Calculated properties

compound, symmetry, method, net magnetization [μB/atom]
VSnSe4, "P2/m, #10", HSEsol, 0.2
Fe5Co3PtNi, "P4mm, #99", DFT-PBEsol, 2.0
Mn6Fe3CoGe6, "P312, #149", DFT-r2SCAN, 1.7
AgMnBr3, "C2/m, #12", DFT-PBEsol, 1.0